Computed values

Calculations on Rb₃K₂AuSb₂ (R-3m) with evGW0@r2SCAN yield a calculated bandgap of 1.96 eV.